DFT results

- Ag$_2$Cd$_2$InGa (Pm, monoclinic): DFT-r2SCAN DOS within ~0.2 eV of E$_F$ 0.293 states/eV per atom